Within rev-vdW-DF2, 2,2,6,6-tetramethyl-3,5-heptanedione (enol) adsorbed on Mo(110), with half a layer of O in threefold hollows (2×1) (coverage 0.55 per nm², intact) (remark: at best metastable, as a reacted form is lower in r2SCAN+rVV10) is found to have a shortest bond from adsorbate O to surface Mo of 2.26 angstrom.
hexafluoroacetylacetone (enol) adsorbed on bare β-Mo2N(001) (coverage 0.69 per nm², intact) was studied in rev-vdW-DF2 (remark: the surface is metastable, as it has a lower form), where its shortest bond from adsorbate O to surface Mo equals 2.09 angstrom.